Computed values

NaCu₄S₃ (space group R-3m), element: Cu by DFT-r2SCAN -> mean binding energy of Cu in the voids -0.31 eV, swelling on filling with Cu 20.6 %, energy above rivals once filled with Cu 80 meV per atom